First-principles data

According to r²SCAN molecular dynamics, one impact of a neutral 15 eV Ar atom on bare amorphous InGaZnO4 (incident along the normal, on a line that passes 0.86 Å from O 2.0 Å below the top and 1.02 Å from Zn 2.0 Å below the top, slab at 0 K, depths below the host's highest atom, negative above it) (remark: the total energy wasn't well conserved; one trajectory, not a mean; a learned potential made the glass) has an increase in potential energy at t = 514.7 fs of 3.52 eV.

According to r²SCAN molecular dynamics, the recoil ejection of HfS3 from the surface of S-for-O substituted monoclinic HfO2(-111) at 5.3 atoms/nm², from an initially bare slab (17.5 eV recoil along the outward surface normal applied to HfS3 as a unit, bridging ligands included, 3 Hf-O and 5 S-Hf surface bonds, Hf 1.44 Å beneath the topmost atom, 1.31 nm² supercell, T = 0 K, single MD trajectory) has an increase in potential energy at t = 176.72 fs of 13.73 eV, an increase in potential energy at t = 194.71 fs of 13.05 eV, an increase in potential energy at t = 223.99 fs of 12.44 eV and an increase in potential energy at t = 271.9 fs of 13.15 eV.

At the r²SCAN molecular dynamics level, the recoil ejection of Cl from the surface of (0001) surface of α-quartz SiO2 bearing 9.7 geminal silanols per nm², with 4.2 HCl per nm² added (kick along the outward normal to the Cl atom, which has no covalent bonds to the surface and lies 1.03 Å below the highest atom, 1.44 nm² cell at 0 K, one trajectory after a recoil of 2.07 eV) (remark: may be off, as the trajectory didn't conserve energy well) shows an increase in potential energy at t = 16.3 fs of 0.24 eV, an increase in potential energy at t = 32.8 fs of 0.52 eV, an increase in potential energy at t = 52.3 fs of 0.79 eV, an increase in potential energy at t = 73.3 fs of 0.93 eV, an increase in potential energy at t = 98.8 fs of 1.03 eV and an increase in potential energy at t = 125.8 fs of 1.02 eV.

According to r²SCAN molecular dynamics, the recoil ejection of Mg from the surface of initially bare MgO(100), then modified (O replaced by 2 Cl: 0.7 per nm²) (kick along the outward normal to the Mg atom, which has 4 Mg-O and 1 Mg-Cl bonds to the surface and lies 2.45 Å below the highest atom, 1.41 nm² cell at 0 K, one trajectory after a recoil of 12.66 eV) has an increase in potential energy at t = 52.71 fs of 9.61 eV, an increase in potential energy at t = 67.03 fs of 10.33 eV and an increase in potential energy at t = 80.79 fs of 10.75 eV.

At the r²SCAN molecular dynamics level, the recoil ejection of Ge from the surface of (100)-oriented Ge slab with a 2×1 reconstruction and every dimer atom singly terminated by H (θ = 0° kick along the outward normal to Ge, 10.96 eV, anchored by 4 Ge-Ge bonds, 2.72 Å below the highest atom, 1.28 nm² cell, 0 K, single trajectory) shows an increase in potential energy at t = 9.8 fs of 1.24 eV, an increase in potential energy at t = 21.07 fs of 3.06 eV, an increase in potential energy at t = 33.42 fs of 3.52 eV, an increase in potential energy at t = 46.62 fs of 3.82 eV, an increase in potential energy at t = 59.82 fs of 4.59 eV and an increase in potential energy at t = 73.02 fs of 5.42 eV.

At the r²SCAN molecular dynamics level, the recoil ejection of F from the surface of (110) face of silicon with every top atom singly terminated by hydrogen and a subsequent HF loading of 4.8 nm⁻² (T = 0 K, cell area A = 1.25 nm², E_recoil = 8.576 eV, outward and ⊥ surface, outermost F bound to 1 surface Si, single trajectory) shows an increase in potential energy at t = 6 fs of 1.77 eV, an increase in potential energy at t = 13.03 fs of 3.69 eV, an increase in potential energy at t = 20.03 fs of 4.81 eV, an increase in potential energy at t = 30.53 fs of 5.74 eV, an increase in potential energy at t = 41.03 fs of 6.29 eV and an increase in potential energy at t = 54.53 fs of 6.63 eV.

At the r²SCAN molecular dynamics level, the recoil ejection of Cl from the surface of initially bare Mo(110), then modified (added Cl: 7.2 per nm²) (kick along the outward normal to the Cl atom, which has 3 Cl-Mo bonds to the surface and is outermost, 0.84 nm² cell at 0 K, one trajectory after a recoil of 4.51 eV) (remark: the fragment may still share charge with the slab where its flight was stopped) shows an increase in potential energy at t = 10.47 fs of 0.61 eV, an increase in potential energy at t = 22.95 fs of 1.59 eV, an increase in potential energy at t = 37.62 fs of 2.36 eV, an increase in potential energy at t = 51.96 fs of 2.82 eV, an increase in potential energy at t = 71.99 fs of 3.20 eV and an increase in potential energy at t = 94.9 fs of 3.45 eV.

At the r²SCAN molecular dynamics level, one impact of a neutral 5 eV H atom on rearranged form of amorphous Si3N4 with NH2 and NH (incident along the normal, aimed at a point 0.1 Å from the highest Si atom, on a line that passes 0.60 Å from H 0.7 Å above the top and 0.66 Å from N at the top, slab at 0 K, depths below the host's highest atom, negative above it) (remark: one trajectory, not a mean; a learned potential made the glass) shows an increase in potential energy at t = 12 fs of 1.95 eV, an increase in potential energy at t = 15.6 fs of 1.91 eV, an increase in potential energy at t = 67.9 fs of 1.98 eV, an increase in potential energy at t = 123.2 fs of 1.44 eV, an increase in potential energy at t = 165.7 fs of 1.71 eV and an increase in potential energy at t = 230 fs of 1.21 eV.

At the r²SCAN molecular dynamics level, one impact of a neutral 50 eV Ar atom on clean Si0.5Ge0.5(100)-p(2×2) surface with buckled dimers (incident at 55° from the normal, on a line that passes 0.66 Å from Si 3.0 Å below the top and 1.91 Å from Si 1.8 Å below the top, slab at 0 K, depths below the host's highest atom, negative above it) (remark: one trajectory, not a mean) shows an increase in potential energy at t = 26.1 fs of 2.24 eV, an increase in potential energy at t = 30.3 fs of 2.16 eV, an increase in potential energy at t = 48.3 fs of 17.23 eV, an increase in potential energy at t = 66.1 fs of 9.94 eV, an increase in potential energy at t = 116.9 fs of 19.86 eV and an increase in potential energy at t = 176.5 fs of 24.06 eV.